DFT results

Task: estimate the G0W0 from r2SCAN result for beta-strontium cyanamide (space group R-3m, no. 166) (using the r²SCAN-relaxed structure).
Answer: calculated energy band gap 5.52 eV

Measurements on Ba4Ga4SnSe12 (P-421c) find a band gap of 2.16 eV (tetragonal).
Task: estimate the PBE0 result for Ba4Ga4SnSe12 (space group P-42_1c, no. 114).
Answer: calculated energy band gap 3.09 eV

Experimentally, KTaO3 (Pm-3m) has a band gap of 3.6 eV (n-type).
Q: What does QSGW with the vertex give for cubic perovskite potassium tantalate (using the r²SCAN-relaxed structure)?
A: The calculated energy band gap is 4.56 eV.

In experiments on IrS2 (Pnma), the optical gap is 0.9 eV (orthorhombic, polycrystal, p-type).
Task: estimate the G0W0 from HSE06 result for IrS2 (space group Pnma) (on the r2SCAN structure).
Answer: calculated energy band gap 1.14 eV